Calculated properties

Q: What does r²SCAN molecular dynamics give for the recoil ejection of GeH2 from the surface of Si₀.₅Ge₀.₅(100)(2×1) with one H at each end of every dimer, after taking up 2.4 × 10¹⁴ HF/cm² (kick along the outward normal to the group GeH2 as a whole, which has 1 Ge-Si and 1 Ge-Ge bonds to the surface and whose Ge lies 2.98 Å below the highest atom, 1.22 nm² cell at 0 K, one trajectory after a recoil of 5.64 eV)?
A: The rise of the GeH2 (at 323.8 fs) is 3.51 Å.